Calculated properties

## (110) surface of germanium with every outermost atom terminated by a single hydrogen atom, etch step (*Ge)(*GeH)2Ge• + CH3Cl(g) → (*Ge)(*GeH)2GeCl + CH3(g) (the dangling bond taking Cl from CH3Cl), 1.36 nm² surface cell
r²SCAN+rVV10 results
Ge-Cl distance at the transition state (a bond that the reaction forms): 2.45 Å
Cl-C distance at the transition state (a bond that the reaction breaks): 2.13 Å
lower bound on the transition state's imaginary frequency: 347 cm-1